DFT results

Formula	Symmetry	Case	Theory	Work function [eV]
Ni$_{4}$Pd$_{5}$	Immm, #71	(103) surface plane	r²SCAN+rVV10	4.87
Ga$_{3}$Ni$_{4}$Sc$_{2}$	R-3m, #166	(11-20) surface plane	DFT-r2SCAN	3.93
Sc5N4	I4/m	(001) surface	DFT-r2SCAN	2.49
In$_{2}$MgSr	Cmcm, #63	(110) surface plane	r²SCAN+rVV10	2.64
ZrW7	P4/mmm	(201) surface	r²SCAN+rVV10	4.14
LiNb$_{2}$O$_{5}$	Cmcm, #63	(100) surface plane	DFT-r2SCAN	3.73
Hf$_{4}$IrTl	P4/mmm, #123	(103) surface plane	r²SCAN+rVV10	4.31
antiperovskite Y3TlC	Pm-3m	(110) surface	DFT-r2SCAN	2.27
InScTm	P6$_{3}$/mmc, #194	(11-20) surface plane	DFT-r2SCAN	3.64
OZnZr$_{3}$	Cmcm, #63	(010) surface plane	DFT-r2SCAN	3.51
Pd2ZrIn	Fm-3m	(111) surface	DFT-r2SCAN	4.55
TaZn$_{2}$	P6$_{3}$/mmc, #194	(10-12) surface plane	DFT-r2SCAN	4.20
Mg$_{3}$NiRh$_{2}$	Cmmm, #65	(151) surface plane, no spin	DFT-PBEsol	3.93
TbGa3	P63/mmc	(10-10) surface	DFT-r2SCAN	3.27
η-Mn$_{3}$N$_{2}$	-	(114) surface plane	DFT-r2SCAN	3.74
Sr4Nb25O40	P2/m	(001) surface	DFT-r2SCAN	4.39